DFT results

Calculations on a surface Rh atom (bonded to 9 Rh, and to Ru of the adsorbate; level with the adsorbate-free surface's top heavy atom; one of 3 alike) beside intact adsorbed RuCp2 on adsorbate-free Rh(111) (coverage 1.01 × 10¹⁴ cm⁻²) with RPBE ΔSCF on r²SCAN+rVV10 geometries (remark: its lab check passed, but had no case like this; partly dissociated, with a bond stretched by over 18%; at best metastable, as a reacted form is lower) yield a BE(Rh 3d5/2) relative to the Fermi edge with single-line experimental calibration of 307.04 eV and a Rh 3d5/2 chemical shift referenced to the substrate's own Rh 3d5/2 line of -0.18 eV.